DFT results

Hf4Ge4Se3S (I4mm, no. 107) by HISS -> mixing enthalpy with respect to P4/nmm HfGeSe and P4/nmm HfGeS 9.744 meV/atom